At the GGA-PBEsol level, SrLa2RuO6 in R-3 shows a formation enthalpy of -2.63 eV atom⁻¹.

At the r2SCAN meta-GGA level, Zr₂Au₂Al₃Ga in Fmmm shows a formation enthalpy of -0.60 eV atom⁻¹.